{"compound": "CrRu2Pt3", "space_group": "Amm2", "method": "r2SCAN meta-GGA", "mean Pt–neighbor distance (12 nearest neighbors) [Å]": 2.716}